a (0001)-oriented rhombohedral Ca₂Pt₃O₈ surface (R3̄m) was studied in r2SCAN meta-GGA, where its surface energy equals 0.95 J/m2.
Within HSEsol, monoclinic GaSI₇ (Pc) is found to have a static dielectric constant of 9.8.
Within r2SCAN+rVV10, CaMgSe2 (R-3m) (temperature: 300) is found to have a lattice thermal conductivity in its best direction at 300 K by the Boltzmann equation in r2SCAN of 7.47 W/(m K), a mean lattice thermal conductivity with one isotope of each element at 300 K by the Boltzmann equation in r2SCAN of 6.89 W/(m K), a share of the heat-carrying phonons' scattering that is by four-phonon collisions at 300 K by the Boltzmann equation in r2SCAN of 11.0 %, a free path beyond which half of the heat is carried at 300 K by the Boltzmann equation in r2SCAN of 16.2 nm, a lattice thermal conductivity along a at 300 K by the Boltzmann equation in r2SCAN of 6.10 W/(m K) and a lattice thermal conductivity along b at 300 K by the Boltzmann equation in r2SCAN of 6.10 W/(m K).
Within HSE06 hybrid DFT, triclinic CeHf₃O₈ (P1̄) is found to have a computed band gap of 4.06 eV.
Within r2SCAN+rVV10, trigonal Li₃AgPb₂Te₄ (P3m1) is found to have a formation energy of -0.72 eV/atom.
orthorhombic Y₃GeS₂ (Immm) was studied in r2SCAN meta-GGA, where its volume equals 22.7 Å³/atom.
monoclinic Lu₂W₃O₁₂ (Pm) was studied in r2SCAN meta-GGA, where its electronic permittivity equals 2.46, its lowest optical vibration at Γ equals 32 cm⁻¹ and its highest vibration at Γ, with the longitudinal shift equals 1036 cm⁻¹.
Within Meep, on r2SCAN, W4ReN3 (P3m1) is found to have a wire-grid extinction ratio at 365 nm of 46.1 dB and a wire-grid transmittance at 365 nm of 61 %.